Relaxed structures from a DFT study of a neutral Bi atom on Si's site in clean Si(001)-2×1, strained by +1.5% in its plane

They can include metastable forms and reference structures, such as a clean host or a free molecule. Learned potentials proposed many of the starting structures, and made any amorphous part.

A slab (BiH32Si223, net moment 1 μB), relaxed in r2SCAN+rVV10 with the first 64 atoms held:
256
Lattice="15.6054 0 0 0 15.6054 0 0 0 30" pbc="T T F"
H 1.144 1.951 6
H 2.758 1.951 6
H 5.045 1.951 6
H 6.659 1.951 6
H 8.946 1.951 6
H 10.56 1.951 6
H 12.848 1.951 6
H 14.462 1.951 6
H 1.144 5.852 6
H 2.758 5.852 6
H 5.045 5.852 6
H 6.659 5.852 6
H 8.946 5.852 6
H 10.56 5.852 6
H 12.848 5.852 6
H 14.462 5.852 6
H 1.144 9.753 6
H 2.758 9.753 6
H 5.045 9.753 6
H 6.659 9.753 6
H 8.946 9.753 6
H 10.56 9.753 6
H 12.848 9.753 6
H 14.462 9.753 6
H 1.144 13.655 6
H 2.758 13.655 6
H 5.045 13.655 6
H 6.659 13.655 6
H 8.946 13.655 6
H 10.56 13.655 6
H 12.848 13.655 6
H 14.462 13.655 6
Si 0 1.951 6.955
Si 3.901 1.951 6.955
Si 7.803 1.951 6.955
Si 11.704 1.951 6.955
Si 0 5.852 6.955
Si 3.901 5.852 6.955
Si 7.803 5.852 6.955
Si 11.704 5.852 6.955
Si 0 9.753 6.955
Si 3.901 9.753 6.955
Si 7.803 9.753 6.955
Si 11.704 9.753 6.955
Si 0 13.655 6.955
Si 3.901 13.655 6.955
Si 7.803 13.655 6.955
Si 11.704 13.655 6.955
Si 0 0 8.3
Si 3.901 0 8.3
Si 7.803 0 8.3
Si 11.704 0 8.3
Si 0 3.901 8.3
Si 3.901 3.901 8.3
Si 7.803 3.901 8.3
Si 11.704 3.901 8.3
Si 0 7.803 8.3
Si 3.901 7.803 8.3
Si 7.803 7.803 8.3
Si 11.704 7.803 8.3
Si 0 11.704 8.3
Si 3.901 11.704 8.3
Si 7.803 11.704 8.3
Si 11.704 11.704 8.3
Si 1.95 0 9.635
Si 5.853 0 9.647
Si 9.753 0 9.638
Si 13.654 0 9.647
Si 1.951 3.901 9.639
Si 5.852 3.901 9.647
Si 9.754 3.901 9.639
Si 13.655 3.901 9.647
Si 1.951 7.803 9.637
Si 5.852 7.803 9.646
Si 9.753 7.803 9.639
Si 13.654 7.803 9.646
Si 1.951 11.704 9.639
Si 5.852 11.704 9.647
Si 9.754 11.704 9.639
Si 13.655 11.704 9.647
Si 1.95 1.948 10.975
Si 9.754 1.95 10.979
Si 5.853 1.95 10.994
Si 13.654 1.95 10.994
Si 1.951 5.853 10.977
Si 5.852 5.852 10.993
Si 9.753 5.852 10.979
Si 13.654 5.852 10.993
Si 1.951 9.752 10.977
Si 5.852 9.753 10.993
Si 9.753 9.753 10.979
Si 13.654 9.753 10.993
Si 1.95 13.658 10.975
Si 5.853 13.655 10.994
Si 9.753 13.655 10.979
Si 13.654 13.655 10.994
Si 0.01 1.948 12.327
Si 3.891 1.947 12.326
Si 7.813 1.95 12.332
Si 11.694 1.95 12.332
Si 0.009 5.853 12.328
Si 3.892 5.853 12.328
Si 7.811 5.851 12.33
Si 11.695 5.853 12.33
Si 0.009 9.752 12.328
Si 3.892 9.753 12.328
Si 7.811 9.753 12.33
Si 11.695 9.753 12.33
Si 0.01 13.657 12.327
Si 3.891 13.659 12.326
Si 7.813 13.655 12.331
Si 11.694 13.656 12.332
Si 0.016 0 13.675
Si 3.894 0 13.677
Si 7.821 0 13.677
Si 11.695 0 13.679
Si 0.014 3.899 13.666
Si 3.88 3.898 13.664
Si 7.812 3.901 13.675
Si 11.687 3.902 13.674
Si 0.015 7.802 13.674
Si 3.892 7.803 13.675
Si 7.818 7.802 13.674
Si 11.696 7.803 13.676
Si 0.013 11.706 13.666
Si 3.88 11.708 13.664
Si 7.812 11.703 13.675
Si 11.687 11.704 13.674
Si 1.955 0 15.047
Si 5.86 0 14.995
Si 13.66 0 14.995
Si 1.947 3.901 15.041
Si 5.839 3.893 14.978
Si 13.656 3.896 14.979
Si 1.954 7.803 15.046
Si 5.857 7.803 14.992
Si 9.757 7.803 15.046
Si 13.66 7.803 14.994
Si 1.947 11.704 15.041
Si 5.839 11.712 14.978
Si 9.749 11.702 15.05
Si 13.656 11.709 14.978
Si 9.758 0 15.052
Si 9.749 3.904 15.05
Si 5.853 1.953 16.325
Si 13.658 1.956 16.321
Si 5.841 5.839 16.309
Si 13.663 5.84 16.314
Si 5.841 9.767 16.308
Si 13.663 9.765 16.313
Si 13.658 13.649 16.321
Si 5.853 13.652 16.324
Si 1.952 1.953 16.4
Si 9.755 1.954 16.407
Si 1.95 5.85 16.4
Si 9.752 5.857 16.408
Si 9.752 9.748 16.407
Si 1.95 9.755 16.4
Si 1.952 13.652 16.4
Si 9.755 13.651 16.407
Si 3.943 1.951 17.705
Si 7.762 1.958 17.712
Si 11.751 1.958 17.707
Si 15.566 1.955 17.705
Si 3.941 5.85 17.706
Si 7.745 5.831 17.694
Si 11.757 5.836 17.698
Si 15.565 5.848 17.706
Si 3.941 9.755 17.705
Si 7.745 9.776 17.693
Si 11.756 9.769 17.697
Si 15.565 9.758 17.707
Si 7.762 13.649 17.711
Si 11.751 13.647 17.706
Si 3.943 13.653 17.705
Si 15.567 13.651 17.705
Si 3.936 0 19.047
Si 7.724 0 19.045
Si 11.756 -0.001 19.036
Si 15.528 0 19.041
Si 3.987 3.902 19.05
Si 7.551 7.804 18.963
Si 11.872 7.803 18.987
Si 15.535 7.803 19.045
Si 3.987 11.703 19.05
Si 7.766 3.903 19.075
Si 11.788 3.903 19.069
Si 15.573 3.902 19.057
Si 3.913 7.803 19.051
Si 7.766 11.703 19.074
Si 11.788 11.702 19.068
Si 15.573 11.704 19.057
Si 9.743 15.602 20.237
Si 1.92 0 20.263
Si 9.786 3.815 20.291
Si 1.987 3.9 20.268
Si 1.913 7.803 20.267
Si 1.987 11.705 20.269
Si 9.785 11.786 20.289
Si 5.823 -0.001 20.507
Si 13.636 -0.001 20.506
Si 5.876 3.898 20.529
Si 13.688 3.899 20.527
Si 5.771 7.803 20.535
Bi 9.687 7.795 20.48
Si 13.669 7.803 20.532
Si 5.876 11.708 20.528
Si 13.688 11.707 20.527
Si 1.952 1.949 21.581
Si 9.749 1.879 21.575
Si 1.954 5.852 21.579
Si 1.953 9.753 21.58
Si 1.952 13.657 21.581
Si 9.751 13.72 21.576
Si 5.855 1.94 21.906
Si 13.659 1.941 21.905
Si 9.76 5.482 21.903
Si 5.848 5.847 21.924
Si 13.669 5.849 21.921
Si 5.848 9.758 21.924
Si 13.668 9.758 21.922
Si 9.759 10.108 21.89
Si 5.856 13.664 21.906
Si 13.658 13.664 21.906
Si 0.124 1.844 23.12
Si 7.932 1.822 23.094
Si 3.782 2.049 23.116
Si 11.582 2.017 23.101
Si 3.773 5.75 23.125
Si 0.136 5.954 23.123
Si 0.134 9.651 23.124
Si 3.774 9.857 23.126
Si 3.783 13.558 23.118
Si 11.582 13.585 23.105
Si 0.124 13.76 23.12
Si 7.933 13.779 23.095
Si 11.661 5.781 23.233
Si 11.657 9.831 23.231
Si 7.849 5.949 23.264
Si 7.851 9.658 23.26
Si 2.9 0 23.849
Si 10.68 -0.001 23.836
Si 1.003 3.895 23.849
Si 8.719 3.892 23.862
Si 2.9 7.804 23.857
Si 1.003 11.708 23.85
Si 8.727 11.711 23.861
Si 10.758 7.805 23.955
Si 0.675 -0.001 24.538
Si 3.227 3.896 24.531
Si 10.968 3.861 24.474
Si 0.676 7.802 24.541
Si 3.227 11.711 24.531
Si 10.974 11.745 24.489
Si 8.502 7.804 24.605
Si 8.458 15.604 24.557

A slab (BiH32Si223, net moment 1 μB), relaxed in r2SCAN+rVV10 with the first 64 atoms held:
256
Lattice="15.6054 0 0 0 15.6054 0 0 0 30" pbc="T T F"
H 1.144 1.951 6
H 2.758 1.951 6
H 5.045 1.951 6
H 6.659 1.951 6
H 8.946 1.951 6
H 10.56 1.951 6
H 12.848 1.951 6
H 14.462 1.951 6
H 1.144 5.852 6
H 2.758 5.852 6
H 5.045 5.852 6
H 6.659 5.852 6
H 8.946 5.852 6
H 10.56 5.852 6
H 12.848 5.852 6
H 14.462 5.852 6
H 1.144 9.753 6
H 2.758 9.753 6
H 5.045 9.753 6
H 6.659 9.753 6
H 8.946 9.753 6
H 10.56 9.753 6
H 12.848 9.753 6
H 14.462 9.753 6
H 1.144 13.655 6
H 2.758 13.655 6
H 5.045 13.655 6
H 6.659 13.655 6
H 8.946 13.655 6
H 10.56 13.655 6
H 12.848 13.655 6
H 14.462 13.655 6
Si 0 1.951 6.955
Si 3.901 1.951 6.955
Si 7.803 1.951 6.955
Si 11.704 1.951 6.955
Si 0 5.852 6.955
Si 3.901 5.852 6.955
Si 7.803 5.852 6.955
Si 11.704 5.852 6.955
Si 0 9.753 6.955
Si 3.901 9.753 6.955
Si 7.803 9.753 6.955
Si 11.704 9.753 6.955
Si 0 13.655 6.955
Si 3.901 13.655 6.955
Si 7.803 13.655 6.955
Si 11.704 13.655 6.955
Si 0 0 8.3
Si 3.901 0 8.3
Si 7.803 0 8.3
Si 11.704 0 8.3
Si 0 3.901 8.3
Si 3.901 3.901 8.3
Si 7.803 3.901 8.3
Si 11.704 3.901 8.3
Si 0 7.803 8.3
Si 3.901 7.803 8.3
Si 7.803 7.803 8.3
Si 11.704 7.803 8.3
Si 0 11.704 8.3
Si 3.901 11.704 8.3
Si 7.803 11.704 8.3
Si 11.704 11.704 8.3
Si 1.95 3.9 9.639
Si 5.852 3.9 9.647
Si 9.753 3.9 9.64
Si 13.655 3.9 9.647
Si 1.95 7.804 9.639
Si 5.852 7.804 9.647
Si 9.754 7.804 9.64
Si 13.656 7.804 9.647
Si 1.949 11.708 9.637
Si 5.853 11.706 9.647
Si 9.752 11.706 9.64
Si 13.656 11.708 9.644
Si 1.949 15.601 9.637
Si 5.853 15.604 9.647
Si 9.753 15.604 9.64
Si 13.656 15.601 9.644
Si 1.944 1.945 10.973
Si 5.851 1.949 10.994
Si 9.754 1.949 10.981
Si 13.661 1.945 10.988
Si 1.947 5.852 10.978
Si 5.849 5.852 10.992
Si 9.756 5.852 10.979
Si 13.658 5.852 10.992
Si 1.944 9.759 10.973
Si 5.851 9.755 10.994
Si 9.754 9.755 10.981
Si 13.661 9.759 10.987
Si 1.95 13.655 10.983
Si 5.852 13.655 10.997
Si 9.753 13.655 10.984
Si 13.656 13.655 10.997
Si 0.008 1.946 12.333
Si 3.884 1.937 12.319
Si 7.811 1.946 12.333
Si 11.705 1.938 12.32
Si 0.009 5.852 12.335
Si 3.89 5.852 12.329
Si 7.811 5.852 12.326
Si 11.699 5.852 12.329
Si 0.009 9.757 12.333
Si 3.883 9.768 12.319
Si 7.811 9.757 12.333
Si 11.705 9.768 12.32
Si 0.009 13.655 12.335
Si 3.893 13.655 12.335
Si 7.811 13.655 12.336
Si 11.696 13.655 12.335
Si 7.811 -0.001 13.684
Si 11.692 -0.001 13.681
Si 0.016 3.898 13.677
Si 3.87 3.886 13.655
Si 7.819 3.904 13.671
Si 11.718 3.886 13.656
Si 0.009 7.805 13.678
Si 3.863 7.819 13.654
Si 7.812 7.799 13.672
Si 11.711 7.818 13.654
Si 0.016 11.705 13.681
Si 3.89 11.706 13.682
Si 7.818 11.704 13.683
Si 11.699 11.706 13.682
Si 0.009 15.603 13.682
Si 3.883 15.604 13.681
Si 5.834 3.862 14.96
Si 9.78 3.864 15.016
Si 13.664 3.896 15.001
Si 5.825 7.842 14.96
Si 9.773 7.841 15.015
Si 13.655 7.808 15
Si 5.855 11.707 15.001
Si 13.661 11.707 15.002
Si 5.846 15.602 15
Si 13.652 15.602 15.002
Si 1.95 3.896 15.054
Si 1.943 7.807 15.054
Si 1.953 11.706 15.055
Si 9.759 11.708 15.052
Si 1.946 15.602 15.055
Si 9.752 15.602 15.052
Si 5.642 5.852 16.191
Si 5.842 1.943 16.343
Si 13.658 1.946 16.336
Si 9.959 5.853 16.273
Si 13.681 5.852 16.33
Si 5.841 9.761 16.344
Si 13.658 9.757 16.336
Si 5.851 13.655 16.342
Si 13.655 13.655 16.339
Si 1.947 1.947 16.412
Si 9.763 1.943 16.418
Si 1.925 5.852 16.408
Si 1.947 9.756 16.412
Si 9.764 9.761 16.417
Si 1.95 13.654 16.415
Si 9.756 13.655 16.416
Si 3.933 1.942 17.725
Si 7.763 1.889 17.714
Si 11.751 1.942 17.723
Si 15.566 1.946 17.723
Si 3.886 5.851 17.738
Bi 7.758 5.855 17.745
Si 11.804 5.851 17.741
Si 15.566 5.852 17.729
Si 3.933 9.763 17.726
Si 7.763 9.813 17.715
Si 11.751 9.764 17.723
Si 15.565 9.755 17.723
Si 3.94 13.653 17.724
Si 7.764 13.656 17.723
Si 11.746 13.653 17.723
Si 15.565 13.655 17.723
Si 3.934 3.888 19.074
Si 11.745 3.888 19.07
Si 15.528 3.896 19.067
Si 3.978 7.815 19.069
Si 11.785 7.817 19.069
Si 15.57 7.807 19.071
Si 3.934 11.709 19.078
Si 7.727 11.733 19.084
Si 11.737 11.708 19.075
Si 15.525 11.705 19.067
Si 3.978 15.6 19.073
Si 7.77 15.578 19.087
Si 11.779 15.6 19.071
Si 15.569 15.603 19.072
Si 7.733 3.678 19.236
Si 7.779 8.029 19.242
Si 1.921 3.898 20.297
Si 1.977 7.806 20.296
Si 1.918 11.705 20.294
Si 9.731 11.712 20.307
Si 1.977 15.603 20.294
Si 9.785 15.604 20.306
Si 9.769 3.879 20.352
Si 9.825 7.834 20.359
Si 13.631 3.896 20.536
Si 13.682 7.806 20.536
Si 5.821 11.71 20.543
Si 13.628 11.704 20.533
Si 5.872 15.6 20.543
Si 13.679 15.603 20.532
Si 5.786 3.872 20.591
Si 5.839 7.831 20.589
Si 1.952 1.946 21.61
Si 9.775 1.926 21.65
Si 1.951 5.852 21.603
Si 9.747 5.855 21.626
Si 1.951 9.757 21.608
Si 1.945 13.654 21.607
Si 9.754 13.658 21.617
Si 9.77 9.789 21.657
Si 13.649 1.944 21.927
Si 5.859 5.852 21.945
Si 13.648 5.851 21.919
Si 13.652 9.757 21.927
Si 5.85 13.655 21.939
Si 13.645 13.654 21.92
Si 5.84 1.922 21.967
Si 5.838 9.782 21.967
Si 0.116 2.043 23.131
Si 0.115 5.758 23.127
Si 3.775 5.946 23.138
Si 11.584 5.94 23.14
Si 0.118 9.854 23.135
Si 0.107 13.558 23.132
Si 7.926 13.555 23.146
Si 11.582 13.745 23.139
Si 3.77 13.753 23.145
Si 3.766 1.836 23.163
Si 11.599 1.836 23.172
Si 7.928 2.037 23.157
Si 7.928 5.757 23.154
Si 3.764 9.672 23.16
Si 11.604 9.664 23.176
Si 7.923 9.861 23.163
Si 2.899 3.896 23.869
Si 10.72 3.889 23.865
Si 0.99 7.804 23.862
Si 8.794 7.81 23.866
Si 2.878 11.715 23.882
Si 10.716 11.703 23.878
Si 0.985 15.6 23.867
Si 8.801 15.595 23.876
Si 0.669 3.902 24.529
Si 8.493 3.897 24.548
Si 3.215 7.801 24.543
Si 11.022 7.794 24.543
Si 0.648 11.709 24.548
Si 8.484 11.713 24.568
Si 3.205 15.593 24.565
Si 11.03 15.584 24.566

A slab (BiH32Si223, net moment 1 μB), relaxed in r2SCAN+rVV10 with the first 64 atoms held:
256
Lattice="15.6054 0 0 0 15.6054 0 0 0 30" pbc="T T F"
H 1.144 1.951 6
H 2.758 1.951 6
H 5.045 1.951 6
H 6.659 1.951 6
H 8.946 1.951 6
H 10.56 1.951 6
H 12.848 1.951 6
H 14.462 1.951 6
H 1.144 5.852 6
H 2.758 5.852 6
H 5.045 5.852 6
H 6.659 5.852 6
H 8.946 5.852 6
H 10.56 5.852 6
H 12.848 5.852 6
H 14.462 5.852 6
H 1.144 9.753 6
H 2.758 9.753 6
H 5.045 9.753 6
H 6.659 9.753 6
H 8.946 9.753 6
H 10.56 9.753 6
H 12.848 9.753 6
H 14.462 9.753 6
H 1.144 13.655 6
H 2.758 13.655 6
H 5.045 13.655 6
H 6.659 13.655 6
H 8.946 13.655 6
H 10.56 13.655 6
H 12.848 13.655 6
H 14.462 13.655 6
Si 0 1.951 6.955
Si 3.901 1.951 6.955
Si 7.803 1.951 6.955
Si 11.704 1.951 6.955
Si 0 5.852 6.955
Si 3.901 5.852 6.955
Si 7.803 5.852 6.955
Si 11.704 5.852 6.955
Si 0 9.753 6.955
Si 3.901 9.753 6.955
Si 7.803 9.753 6.955
Si 11.704 9.753 6.955
Si 0 13.655 6.955
Si 3.901 13.655 6.955
Si 7.803 13.655 6.955
Si 11.704 13.655 6.955
Si 0 0 8.3
Si 3.901 0 8.3
Si 7.803 0 8.3
Si 11.704 0 8.3
Si 0 3.901 8.3
Si 3.901 3.901 8.3
Si 7.803 3.901 8.3
Si 11.704 3.901 8.3
Si 0 7.803 8.3
Si 3.901 7.803 8.3
Si 7.803 7.803 8.3
Si 11.704 7.803 8.3
Si 0 11.704 8.3
Si 3.901 11.704 8.3
Si 7.803 11.704 8.3
Si 11.704 11.704 8.3
Si 5.853 -0.001 9.647
Si 1.95 3.9 9.639
Si 5.852 3.9 9.647
Si 9.754 3.9 9.639
Si 13.656 3.9 9.646
Si 1.95 7.804 9.639
Si 5.852 7.804 9.647
Si 9.753 7.804 9.639
Si 13.655 7.804 9.647
Si 1.949 11.708 9.637
Si 5.853 11.705 9.647
Si 9.753 11.706 9.64
Si 13.656 11.708 9.644
Si 1.949 15.601 9.636
Si 9.752 15.604 9.64
Si 13.656 15.602 9.644
Si 1.944 1.945 10.973
Si 5.851 1.949 10.994
Si 9.754 1.949 10.98
Si 13.661 1.945 10.987
Si 1.947 5.852 10.978
Si 5.849 5.852 10.992
Si 9.756 5.852 10.978
Si 13.658 5.852 10.992
Si 1.944 9.759 10.973
Si 5.851 9.755 10.994
Si 9.754 9.755 10.98
Si 13.661 9.759 10.987
Si 1.95 13.655 10.983
Si 5.852 13.655 10.997
Si 9.753 13.655 10.983
Si 13.655 13.655 10.996
Si 0.009 1.947 12.333
Si 3.883 1.936 12.318
Si 7.811 1.947 12.333
Si 11.705 1.937 12.319
Si 0.008 5.851 12.335
Si 3.89 5.852 12.328
Si 7.811 5.851 12.325
Si 11.699 5.853 12.328
Si 0.009 9.757 12.333
Si 3.883 9.768 12.319
Si 7.811 9.758 12.333
Si 11.705 9.767 12.319
Si 0.008 13.654 12.335
Si 3.893 13.655 12.335
Si 7.811 13.654 12.335
Si 11.696 13.655 12.334
Si 3.89 -0.001 13.682
Si 7.818 -0.001 13.682
Si 0.009 3.898 13.678
Si 3.863 3.885 13.653
Si 7.812 3.904 13.672
Si 11.711 3.886 13.654
Si 0.016 7.805 13.676
Si 3.87 7.819 13.655
Si 7.819 7.799 13.67
Si 11.718 7.818 13.656
Si 0.009 11.705 13.682
Si 3.883 11.706 13.68
Si 7.811 11.704 13.684
Si 11.692 11.706 13.68
Si 0.016 15.604 13.68
Si 11.699 15.604 13.681
Si 5.825 3.862 14.959
Si 9.773 3.864 15.015
Si 13.654 3.896 15
Si 5.835 7.842 14.959
Si 9.78 7.84 15.016
Si 13.665 7.808 15.001
Si 5.846 11.708 15
Si 13.651 11.707 15.001
Si 5.856 15.602 14.999
Si 13.662 15.603 15.001
Si 1.943 3.897 15.054
Si 1.95 7.808 15.054
Si 1.946 11.707 15.054
Si 9.752 11.708 15.053
Si 1.953 15.603 15.054
Si 9.759 15.601 15.052
Si 5.641 5.852 16.189
Si 5.841 1.943 16.343
Si 13.658 1.947 16.335
Si 9.959 5.851 16.274
Si 13.681 5.851 16.329
Si 5.841 9.76 16.342
Si 13.658 9.758 16.335
Si 5.851 13.655 16.341
Si 13.655 13.654 16.339
Si 1.947 1.947 16.412
Si 9.764 1.942 16.418
Si 1.925 5.852 16.408
Si 1.947 9.757 16.412
Si 9.764 9.761 16.418
Si 1.95 13.655 16.415
Si 9.756 13.655 16.417
Si 3.933 1.94 17.724
Si 7.763 1.892 17.714
Si 11.752 1.94 17.724
Si 15.564 1.95 17.722
Bi 7.756 5.849 17.743
Si 3.887 5.853 17.738
Si 11.804 5.852 17.741
Si 15.565 5.852 17.729
Si 3.934 9.761 17.724
Si 7.762 9.814 17.714
Si 11.753 9.762 17.724
Si 15.565 9.758 17.722
Si 3.94 13.657 17.722
Si 7.763 13.654 17.722
Si 11.746 13.655 17.724
Si 15.565 13.654 17.723
Si 15.523 0 19.066
Si 3.979 3.889 19.066
Si 11.788 3.887 19.069
Si 15.572 3.897 19.071
Si 3.932 7.816 19.073
Si 11.743 7.816 19.071
Si 15.525 7.809 19.066
Si 3.98 11.709 19.07
Si 7.771 11.732 19.087
Si 11.782 11.708 19.072
Si 15.571 11.706 19.072
Si 3.932 15.601 19.077
Si 7.726 15.578 19.084
Si 11.737 15.601 19.076
Si 7.779 3.677 19.24
Si 7.73 8.025 19.235
Si 1.981 3.897 20.294
Si 1.917 7.806 20.296
Si 1.981 11.705 20.292
Si 9.787 11.706 20.305
Si 1.915 15.604 20.293
Si 9.729 15.599 20.307
Si 9.826 3.871 20.357
Si 9.766 7.825 20.351
Si 13.627 -0.001 20.534
Si 13.685 3.898 20.538
Si 13.63 7.808 20.537
Si 5.872 11.71 20.542
Si 13.682 11.706 20.535
Si 5.818 15.6 20.544
Si 5.839 3.873 20.588
Si 5.783 7.832 20.591
Si 1.951 1.946 21.609
Si 9.747 5.849 21.625
Si 1.951 5.851 21.6
Si 1.952 9.758 21.61
Si 1.946 13.654 21.606
Si 9.754 13.651 21.616
Si 9.77 1.917 21.657
Si 9.774 9.779 21.65
Si 13.653 1.946 21.93
Si 5.857 5.852 21.945
Si 13.651 5.854 21.921
Si 13.651 9.758 21.93
Si 5.849 13.654 21.939
Si 13.647 13.656 21.924
Si 5.836 1.924 21.968
Si 5.837 9.783 21.968
Si 0.119 1.847 23.137
Si 3.772 5.756 23.139
Si 11.584 5.763 23.139
Si 0.12 5.95 23.128
Si 0.119 9.655 23.135
Si 3.77 13.557 23.145
Si 11.581 13.561 23.141
Si 0.112 13.755 23.132
Si 7.926 13.754 23.144
Si 7.922 1.842 23.162
Si 3.764 2.042 23.162
Si 11.603 2.04 23.176
Si 7.928 5.946 23.153
Si 7.926 9.665 23.155
Si 3.764 9.874 23.165
Si 11.599 9.87 23.172
Si 10.714 0 23.873
Si 0.99 3.9 23.86
Si 8.795 3.892 23.864
Si 2.901 7.811 23.866
Si 10.718 7.816 23.86
Si 0.985 11.709 23.865
Si 8.802 11.711 23.869
Si 2.884 15.6 23.878
Si 11.022 3.91 24.545
Si 0.674 7.8 24.538
Si 8.492 7.805 24.548
Si 0.657 15.6 24.55
Si 3.213 3.908 24.553
Si 3.203 11.72 24.567
Si 11.028 11.725 24.569
Si 8.484 15.595 24.568
